HSE06 gives the N$_\text{C}$–O$_\text{C}$ pair in 4H-SiC (most stable configuration of each charge state) (remark: not checked against measurements) a min eig(P$_{ij}$), elastic dipole tensor, q = -1, E$_F$ − E$_{VBM}$ = 0 (positive for expansion) of -3.1 eV, an intermediate principal value of the elastic dipole tensor (positive = expansive) for charge state -1, Fermi level at the VBM of 6.9 eV and a largest elastic dipole eigenvalue at charge -1, Fermi energy at the valence-band maximum (positive if the lattice expands) of 17.0 eV.

ωB97M-V//ωB97X-D3(BJ) predicts that gaseous MoCpCl(CO)⁺ (cation of: carbonylchloro(cyclopentadienyl)molybdenum) (remark: a ground state's spin is unsure) has a ground-state multiplicity of 2.

r2SCAN gives a Zn atom (bonded to 4 O and 1 H; to 5 O without the defect; 1.92 Å from the defect) at an O vacancy holding two H (charge +2; as one H on metal and a hydroxyl; the missing O was bonded to 2 In and 1 Zn; nearest metals In at 1.9 Å, Zn at 2.3 Å, In at 2.6 Å, Ga at 2.9 Å and Ga at 3.3 Å) in amorphous multicomponent oxide with In, Ga and Zn cations in a mole ratio of 3:2:1 (remark: not checked against measurements; a learned potential made the glass; without the cell's charged background, about 0.2 eV higher per unit of positive charge; with the core hole its sign may differ) an initial-state Zn 1s core-level shift (CLS) from the mean Zn binding energy in the defect-free film of 0.07 eV and a Zn 1s BE shift (initial state only, same atom, defective minus pristine) of 0.69 eV.

scalar-relativistic r²SCAN predicts that a single gas-phase pair of neutral C and Fe atoms (for the lowest state found, signed by the polarity of the iron end) has a μ at 0.1 Å separation of -0.52 D, a μ at 0.125 Å separation of -0.53 D, a μ at 0.15 Å separation of -0.42 D, a μ at 0.2 Å separation of -0.18 D, a μ at 0.25 Å separation of -3.04 D and a μ at 0.3 Å separation of -3.27 D.

r2SCAN gives an In atom (bonded to 6 O; 3.24 Å from the defect) at an O vacancy (charge +2; the missing O was bonded to 3 In; nearest metals In at 2.3 Å, In at 2.5 Å, In at 2.7 Å, In at 3.2 Å and Ga at 3.5 Å) in amorphous InGaZnO4 (cooled at 270 K/ps) (remark: such values missed their lab check, which had only other elements; a learned potential made the glass) a ¹¹⁵In NQCC (C_Q) of 173 MHz and a quadrupole asymmetry parameter η of 0.10.

r²SCAN+rVV10 gives MeCHO adsorbed on α-cristobalite SiO2(101) with 2.4 OSiMe3 and 2.4 OH per nm² (undissociated, 0.61 molecules/nm²) (remark: distant slab atoms move, so it may depend on the cell's size; one of several forms of this termination; at best metastable, as a reacted form is lower in r2SCAN+rVV10) a sum of the net atomic Bader charges over the adsorbate of 0.03 e and an E$_{vac}$(after adsorption) − E$_{vac}$(before adsorption) of -0.21 eV.

ωB97X-D3(BJ) predicts that gaseous PbS2⁺ (doublet, cation of: lead disulfide) has a zero-point energy of 0.064 eV.

rev-vdW-DF2 gives Ge substituting for one Al atom at a depth of 2.1 Å in Al/Ni-terminated NiAl(110) a height of the germanium atom over the uppermost atoms of the pristine surface of -2.13 Å, a Ge off-centering distance of 0.00 Å, a shortest d(Ge–Ni) of 2.38 Å, a Ge Bader charge of 0.00 e and a greatest distance moved by a host atom of 0.07 Å.

r²SCAN + T-matrix and Boltzmann transport predicts that Ta on B's site in zinc-blende BP (F-43m) (charge +2, Ta relaxed off the site, no free-carrier scattering, 1e20 defects/cm³) (remark: this method missed its lab check on dopants that give free carriers) has a mean defect-induced phonon scattering rate at 1.5 THz of 1.7 ns⁻¹, a mean defect-induced phonon scattering rate at 2 THz of 8.4 ns⁻¹, a mean defect-induced phonon scattering rate at 3 THz of 500 ns⁻¹, a mean defect-induced phonon scattering rate at 4 THz of 360 ns⁻¹, a mean defect-induced phonon scattering rate at 6 THz of 100 ns⁻¹ and a mean defect-induced phonon scattering rate at 8 THz of 170 ns⁻¹.

r²SCAN+rVV10 gives the reaction Ru(tmm)(CO)3 → Ru(tmm)(CO)2* + CO (Ru(tmm)(CO)3 = tricarbonyl(trimethylenemethane)ruthenium) at a full inhibitor layer of benzenethiol (bound by PhSH + NH2* → C6H5S* + NH3; 3.4 per nm²), less one molecule per cell, on amorphous Si3N4 with 4.3 NH2 and 4.3 NH per nm² (1.16 nm² cell) (remark: an unconfirmed saddle; one patch of a glass that a learned potential made; the slab has a lower form) a q$_B$(reacting N, TS) from Bader charge analysis of -1.55 e, a q$_B$(reacting Ru, TS) from Bader charge analysis of 0.87 e and a q$_B$(reacting C, TS) from Bader charge analysis of 1.07 e.

r2SCAN gives an O atom (bonded to 2 Ga and 2 Zn; 2.76 Å from the defect) at an O vacancy holding two H (charge +2; as one H on metal and a hydroxyl; the missing O was bonded to 1 Ga and 3 Zn; nearest metals Ga at 1.7 Å, Zn at 2.0 Å, Zn at 2.1 Å, Zn at 2.4 Å and Ga at 3.3 Å) in amorphous multicomponent oxide with In, Ga and Zn cations in a mole ratio of 1:3:6 (remark: such values missed their lab check; a learned potential made the glass; includes a lasting rearrangement of the glass; the sign means little, as η is near 1) a ¹⁷O quadrupolar coupling constant C_Q of 3.06 MHz and a quadrupole asymmetry parameter η of 0.93.

detailed balance with unit sticking on optB88-vdW//rev-vdW-DF2 gives SiF3I adsorbed on Si-terminated C49-TiSi2(021) (axes a < c < b) (remark: the same calculation in rev-vdW-DF2 missed its lab check on binding energies) a log₁₀ of the desorption rate coefficient in s⁻¹ at 200 °C of 12.6, a log₁₀ of the desorption rate coefficient in s⁻¹ at 300 °C of 13.1 and a log₁₀ of the desorption rate coefficient in s⁻¹ at 400 °C of 13.4.

ωB97M-V//r²SCAN+rVV10 predicts that an inhibitor layer of acetylacetone (enol) (bound by Hacac + OH* → C5H7O2* + H2O) on amorphous Al$_2$O$_3$ surface with an OH density of 7.2 nm⁻² (simulation cell cross-section 1.11 nm²) (remark: r2SCAN+rVV10 missed its lab check on layers' densities and losses; one patch of a glass that a learned potential made; the slab has a lower form) has a coverage-dependent reaction energy per added molecule (0 to 0.9 molecules per nm²) of -0.78 eV, a coverage-dependent reaction energy per added molecule (0.9 to 1.8 molecules per nm²) of -0.62 eV, a coverage-dependent reaction energy per added molecule (1.8 to 2.7 molecules per nm²) of -0.30 eV, a coverage-dependent reaction energy per added molecule (2.7 to 3.6 molecules per nm²) of -0.10 eV and a coverage-dependent reaction energy per added molecule (3.6 to 4.5 molecules per nm²) of 0.76 eV.

rev-vdW-DF2 gives AlH$_2$F* dissociation to AlHF* + H* at the (110) surface of tungsten (remark: this method missed its lab check; no saddle, as the path falls straight to the products) a ΔE$_{max}$ of the proposed path vs. adsorbed reactant of 0.00 eV and a peak energy of the proposed reaction pathway with respect to the gaseous reactant of -3.29 eV.

ωB97M-V/SMD//B3LYP-D4 with 12 explicit outer waters predicts that the acid ionization CH$_6$N⁺(aq) ⇌ H⁺(aq) + CH$_5$N(aq) (ligand, in any protonation state: methylamine) (remark: the method's mean absolute error on like measurements is 1.1 log units) has a −log₁₀ K$_a$ (T = 25 °C) of 9.9 and a Δ$_r$G⦵(25 °C) of 56.4 kJ mol⁻¹.

ωB97M-V//PBE0-D3(BJ) gives the gas-phase reaction GeI4 + H2O → GeI3(OH) + HI (remark: not checked against measurements) a reaction enthalpy at 298 K of 44.7 kJ mol⁻¹, a Gibbs energy change on reaction at 298 K and 1 bar of 36 kJ mol⁻¹, a Gibbs energy change on reaction at 500 K and 1 bar of 30 kJ mol⁻¹ and a Gibbs energy change on reaction at 700 K and 1 bar of 22 kJ mol⁻¹.

r2SCAN predicts that an In atom (bonded to 5 O; 3.15 Å from the defect) at an O vacancy (charge +2; the missing O was bonded to 3 In; nearest metals In at 2.6 Å, In at 2.6 Å, In at 2.7 Å, In at 3.1 Å and In at 3.5 Å) in amorphous multicomponent oxide with In, Ga and Zn cations in a mole ratio of 3:1:1 (remark: such values missed their lab check, which had only other elements; a learned potential made the glass) has a ¹¹⁵In NQCC (C_Q) of -111 MHz and a quadrupole asymmetry parameter η of 0.77.

r²SCAN molecular dynamics gives the recoil ejection of N from the surface of adsorbate-free AlN(10$\bar{1}$0) (momentum imparted along the outward normal to the topmost atom, N, held to the surface by 3 N-Al bonds, 0.93 nm² surface cell at 0 K) (remark: not checked against measurements) a threshold recoil energy of 10.8 eV and a ratio of threshold recoil energy to frozen-atom removal energy of 1.20.

rev-vdW-DF2//r²SCAN+rVV10 gives the reaction Hf* + 4 F* + 2 Hacnac(g) → Hf vacancy + HfF2(acnac)2(g) + 2 HF(g) (acnac = 4-iminopent-2-en-2-olate) at a top Hf atom (originally bonded to 6 F) on HfF$_4$(100) surface (1.52 nm^2 surface supercell) (remark: r2SCAN+rVV10 missed its lab check on which materials etch) an energy change of the overall reaction per etched atom of 2.64 eV.

RPBE predicts that a pseudomorphic Ta overlayer on Pt(111) (remark: the same calculation in r2SCAN+rVV10 missed its lab check on wetting) has a wetting energy per atom for monolayer 1 (relative to unstrained bulk metal, negative if wetting is favorable) of 0.04 eV, a ΔE$_f$ (ML 2) per atom vs. unstrained bulk metal of -0.04 eV, a ΔE$_f$ (ML 3) per atom vs. unstrained bulk metal of 0.23 eV, a γ(1 ML/substrate) − γ(bare substrate), with μ$_{metal}$ = E$_{bulk}$ of 0.09 J/m², an E$_b$(1 ML) = (E$_{slab}$ + N E$_{atom}$ − E$_{ML}$/slab)/N of 7.44 eV and an energy per atom to bury the first monolayer beneath the top substrate layer of -1.46 eV.

HSE06 ΔSCF on r²SCAN+rVV10 geometries gives a surface O atom (bonded to 4 Zn; 1.7 Å below the surface's top heavy atom; one of 6 alike) of hydroxylated wz-ZnO(0001) (5.6 μ-OH nm⁻²) (remark: the slab has an unscreened polarization field; the slab's own field lowers the top's lines by roughly 0.2 eV against the substrate's) an O 1s core-level shift with respect to the substrate line of 0.06 eV.

r2SCAN predicts that a Zn atom (bonded to 4 O; 3.90 Å from the defect) at interstitial H (charge -1; as H on metal; nearest metals Zn at 1.7 Å, Zn at 1.7 Å, In at 2.7 Å, In at 3.0 Å and Zn at 3.0 Å) in amorphous indium-zinc oxide (1:5 In:Zn) (remark: not checked against measurements; a learned potential made the glass; usually not the lowest form at this charge; without the cell's charged background, about 0.2 eV higher per unit of positive charge; with the core hole its sign may differ) has an initial-state Zn 1s core-level shift (CLS) from the mean Zn binding energy in the defect-free film of 0.11 eV and a Zn 1s BE shift (initial state only, same atom, defective minus pristine) of 0.07 eV.

HSE06 (partly with r²SCAN force constants) + T-matrix and Boltzmann transport gives B on Sb's site in zinc-blende GaSb (F-43m) (charge -2, no free-carrier scattering, 1e20 defects/cm³, 300 K, relaxation-time approximation) (remark: the same calculation in r2SCAN missed its lab check on dopants that give free carriers; the defect's scattering is probably a little low) a phonon frequency at 50% cumulative lattice thermal conductivity of 1.1 THz and a phonon mean free path at 50% cumulative thermal conductivity of 620 nm.

PBEsol + harmonic transition-state theory on rescaled r²SCAN geometries and vibrations predicts that H$_\text{i}$ diffusion in RhSi (Pnma) (slowest diffusion direction, almost isotropic, tunneling neglected) (remark: not checked against measurements) has a log10 diffusivity (m²/s, T = 100 °C) of -13.9, a log10 diffusivity (m²/s, T = 400 °C) of -10.3, a log10 diffusivity (m²/s, T = 800 °C) of -8.7, an effective activation energy of diffusivity, −k$_B$ d(ln D)/d(1/T), at 400 °C of 0.58 eV and a base-10 logarithm of the Arrhenius prefactor for diffusion in m²/s at 400 °C of -5.9.

RPBE gives atomic F on Ru(0001)-(1×1)-H (H in fcc hollows) (coverage 0.99 per nm², reacted: HF (with H from the surface, unbound)) (remark: not checked against measurements; other products may be lower) an energy change on reactive adsorption of the gas-phase molecule (negative if exothermic) of -3.37 eV.

r2SCAN gives Co$_\text{i}$ in ferroelectric orthorhombic HfO$_2$ a shortest Co–O bond length, q = +3 of 1.86 Å, a shortest Co–O bond length, q = +1 of 1.93 Å, a shortest Co–O bond length, q = 0 of 1.92 Å and a shortest Co–O bond length, q = -1 of 1.85 Å.

G₀W₀@r²SCAN + r²SCAN relaxation energies predicts that Ru$_\text{i}$ in InAl$_7$N$_8$ (Cm) (alloy with ordered site occupancies) (remark: a lower state may be missing; less sure for a partly filled d or f shell; a charge may not be stable; the host's gap may be too narrow; not converged with the cell's size; not checked against measurements) has a charge-state transition level (-/2-) referenced to the VBM of 4.76 eV.

r²SCAN+rVV10 gives the reaction RuCp2 → C10H9Ru* + H* (by C-H scission; RuCp2 = bis(cyclopentadienyl)ruthenium) on amorphous WO$_3$ surface bearing 4.1 OH groups per square nanometer, a model of the native oxide on W metal (simulation cell cross-section 1.46 nm²) (remark: one patch of a glass that a learned potential made) a H–O separation at the saddle point for the bond that forms of 1.35 Å, a C–W separation at the saddle point for the bond that forms of 2.23 Å, a d$_{TS}$(C–H) of the bond cleaved in the reaction of 2.07 Å and a lower bound on the imaginary frequency of the transition state of 815 cm^-1.

rev-vdW-DF2//r²SCAN+rVV10 predicts that the reaction I* + H* → HI(g) (recombinative desorption) at neighbouring atoms of two dimers in one row (Si-I and Si-H) on otherwise adsorbate-free Si(001)-(2×1) (periodic surface cell, 2.36 nm²) (remark: r2SCAN+rVV10 missed its lab check on barriers; a bare dimer is flat rather than buckled in some state; no saddle was found; the reference surface relaxed to a lower form) has a forward reaction barrier, E$_a$,fwd of 2.44 eV.

r²SCAN on HSE06 geometries gives Cu on Zr's site in monoclinic ZrO2 (P21/c) (charge +2, spin 3/2, about C1 symmetry, nucleus: O with 3 Zr at 2.08 to 2.18 Å and 1 O at 2.28 Å, 4.97 Å from the atom with the most spin) (remark: a lower, rearranged state exists; the ground state is unsure) a ¹⁷O quadrupolar coupling constant C$_Q$ of -3.83 MHz and a spin density integrated over the atom's Voronoi cell of 0.266 electrons.

r²SCAN+rVV10 gives the reaction Si-N + HF → Si-F + H-N of one molecule with one Si-N bond in a-Si$_2$N$_2$O (at the saddle point for one 1.75 Å bond chosen for a low-lying saddle, Si under attack bound to 4 N, departing N bound to 3 Si at 115° and 154° from the bond) (remark: a learned potential made the glass; the attacked bond doesn't fully break) an atoms-in-molecules (AIM) charge on the Si undergoing attack of 3.09 e, a Bader charge of the leaving nitrogen of -2.13 e, an AIM charge on the fluorine atom from the reactant molecule of -0.81 e and a QTAIM charge of the transferred H atom of 0.58 e.

r²SCAN+rVV10 gives a parallel-plate capacitor of wurtzite-type Al$_{0.67}$Sc$_{0.33}$N(0001) with both Pt(111) plates grounded (8 cation planes thick, ordered alloy with zigzag chains of the rarer cation, at +1% biaxial strain, fcc Pt strained to fit the film, abrupt single-domain model, planes counted from the interface that the polarization points away from) (remark: not checked against measurements) an avg. cation Bader charge, cation plane no. 1 of 2.23 e, an avg. cation Bader charge, cation plane no. 2 of 2.23 e, an avg. cation Bader charge, cation plane no. 3 of 2.23 e, an avg. cation Bader charge, cation plane no. 4 of 2.23 e, an avg. cation Bader charge, cation plane no. 5 of 2.23 e and an avg. cation Bader charge, cation plane no. 6 of 2.23 e.